DFT results

[rev-vdW-DF2//r2SCAN+rVV10] amorphous HfO2 with 6.7 × 10¹⁴ F atoms/cm², tricarbonyl(trimethylenemethane)ruthenium adsorbed on a full inhibitor layer of aniline (bound by aniline → aniline*; 3.3 per nm²), less one molecule per cell,, 1.19 nm² supercell (remark: not checked against measurements; one patch of a glass that a learned potential made; the slab has a lower form): E_ads of the molecule (negative = bound) = -0.64 eV
[r2SCAN+rVV10] TiN(111) with a full O overlayer on the next-layer N sites, a third of it H-terminated, carrying O-WCl4* from WCl5 + O-H* → O-WCl4* + HCl, reaction WCl4* + H2 → WHCl3* + HCl, 0.93 nm² supercell (remark: not checked against measurements; a lower path may exist; the precursor's own reaction is doubtful): transition-state energy relative to the adsorbed state = 0.99 eV, ΔE‡ relative to the separated reactants = 0.93 eV
[transition-state theory on HSE06-D3(BJ)//r2SCAN+rVV10] amorphous SiO2 surface bearing 4.1 OH groups per nm², reaction Mo(CO)6 → Mo(CO)5* + CO at a full inhibitor layer of (dimethylamino)dimethyl(octyl)silane (bound by SiMe2(nOct)(NMe2) + H* → SiC10H23* + C2H7N; 2.8 per nm²), 1.45 nm² slab cell, gas phase at 10 Pa (remark: not checked against measurements; a higher saddle may lie on the way; an unconfirmed saddle; one patch of a glass that a learned potential made; the separated products may be too high; the slab has a lower form; with estimated vibrations): log10 of the site-normalised net rate (s⁻¹) at 150 °C, parallel reactions not considered = -27.9, log10 of the site-normalised net rate (s⁻¹) at 250 °C, parallel reactions not considered = -22.6, log10 of the site-normalised net rate (s⁻¹) at 350 °C, parallel reactions not considered = -19.1
[transition-state theory on r2SCAN+rVV10] W(110) (clean surface), MoO2Br2 adsorbed on a full inhibitor layer of bis(dimethylamino)dimethylsilane (bound by SiMe2(NMe2)2 → SiC4H12N* + C2H6N*; 1.3 per nm²), less one molecule per cell,, 1.48 nm² supercell (remark: not checked against measurements; with estimated vibrations): molecular desorption activation energy from the local Arrhenius slope at 400 °C = 4.51 eV, log10 of the prefactor of molecular desorption in s⁻¹ at 400 °C = 19.1, log10(k_des/s⁻¹) for molecular desorption at 250 °C = -24.4, log10(k_des/s⁻¹) for molecular desorption at 400 °C = -14.7, log10(k_des/s⁻¹) for molecular desorption at 550 °C = -8.5
[transition-state theory on rev-vdW-DF2//r2SCAN+rVV10] bare Ru(0001), reaction C2F3O2* + H2 → CF3COOH + H* at a full inhibitor layer of CF3COOH (bound by CF3COOH → C2O2F3* + ½ H2; 6.3 per nm²), 1.57 nm² cell, gas at 10 Pa (remark: r2SCAN+rVV10 missed its lab check on layers' densities and losses; the loss may only thin the layer): log10 of the site-normalised net rate (s⁻¹) at 150 °C, parallel reactions not considered = -2.6, log10 of the site-normalised net rate (s⁻¹) at 250 °C, parallel reactions not considered = -1.7, log10 of the site-normalised net rate (s⁻¹) at 350 °C, parallel reactions not considered = -1.0, log10 of the site-normalised net rate (s⁻¹) at 450 °C, parallel reactions not considered = -0.6
[rev-vdW-DF2//r2SCAN+rVV10] Cu(111) (clean surface), bis(ethylcyclopentadienyl)ruthenium adsorbed on a full inhibitor layer of (dimethylamino)dimethyl(octyl)silane (bound by SiMe2(nOct)(NMe2) → SiC12H28N* + ½ H2; 1.3 per nm²), less one molecule per cell,, 1.48 nm² supercell (remark: not checked against measurements): E_ads of the molecule (negative = bound) = -1.20 eV